At the r²SCAN ΔSCF on r²SCAN+rVV10 geometries level, a Hf atom (in C12H30HfN3; bonded to 3 N and C, and to 2 O of the surface) of the adsorbed product of the step O-H* + Hf(NEt2)4 → O-Hf(NEt2)3* + HNEt2 on hydroxylated (-111) face of monoclinic-phase HfO2 bearing 2.3 terminal and 2.3 bridging OH groups per square nanometer (coverage 0.76 per nm²) (remark: its lab check passed, but had no case like this; the product may have lower forms; less sure for a transition metal in a compound) shows a Hf 4f7/2 binding energy shift relative to the substrate peak of -0.66 eV, a Hf 4f7/2 initial-state shift vs. the substrate line of -0.59 eV and a final-state relaxation term in BE(Hf 4f7/2) − BE(substrate Hf 4f7/2) of -0.07 eV.